Computed values

* KNaLiLaI6 (R3): BLYP+D3(BJ) energy of mixing from KNa2LaI6 and KLi2LaI6 in the R3 structure 1.095 meV/atom